Simulation summary

| Crystal | System | Functional | Remark | Indium-115 quadrupolar coupling C_Q [MHz] |
|---|---|---|---|---|
| amorphous In-Ga oxide (In:Ga = 1:1) | In atom (bonded to 6 O; 3.90 Å from the defect) at an O vacancy holding one H (charge -1; as H on metal; the missing O was bonded to 3 In and 1 Ga; nearest metals Ga at 1.7 Å, In at 2.0 Å, In at 2.4 Å, In at 2.7 Å and In at 2.9 Å) | LAK on r2SCAN geometries | such values missed their lab check, which had only other elements; a learned potential made the glass; the structure isn't a minimum in HSE06; it may ionize in a larger cell; metals trap two of the electrons, and in HSE06 such forms are almost never as stable as charge +1; the sign means little, as η is near 1 | -197 |